Crystal, Space group, System, Theory, Remark, Result
Sn2Ge3S2Se3, Cm, "(010) surface, 7.9 Å film", PBEsol+SOC, doubtful: it includes the strain energy of another functional's geometry, specific surface energy 0.28 J/m2
La4AgZn3, P4/mmm, -, LDA, -, density of states within about 0.4 eV of the Fermi energy 0.960 states/eV per atom
LaZnF5, C2/c, "neutral point defect O(i), 28-atom supercell, referenced to the pure elements", PBEsol, -, ΔE_f 2.30 eV
WMoPt4, P4/mmm, -, EAM (force field), -, lowest ω_opt(Γ) (< 0 if imaginary) 47.56 cm-1